DFT results

tetragonal Hf₂Ni₂AlBi (space group I-42d, no. 122) was studied in hybrid DFT (HSE06), where its computed E_gap equals 0.5 eV. Within hybrid DFT (HSE06), monoclinic C₁₀H₁₂N₄O₅S₂Zn (space group C2/c, no. 15) is found to have a computed E_gap of 4.5 eV. Within DFT (r2SCAN), orthorhombic Ag₃Zn₄In (space group Pmma, no. 51) is found to have a computed E_gap of 0.0 eV. orthorhombic Na₂CaVO(PO₄)₂ (space group Pnma, no. 62) was studied in hybrid DFT (HSE06), where its computed E_gap equals 4.0 eV.